3C-silicon carbide, B atom occupying a C lattice site complexed with an Al atom occupying a Si lattice site (B(C)–Al(Si)), 3C polytype, charge -1, spin 1/2, about C3v symmetry, nucleus: Si with 4 C at 1.87 to 1.89 Å, 4.66 Å from the atom with the most spin, mean of 3 alike / HSE06 (remark: the isotropic part lacks core polarization) / smallest-magnitude principal value of the ²⁹Si hyperfine tensor: -3.73 MHz / ²⁹Si hyperfine parameter A2 (principal values ordered by magnitude): -3.97 MHz / ²⁹Si HF tensor principal value Aii (largest in magnitude): -7.34 MHz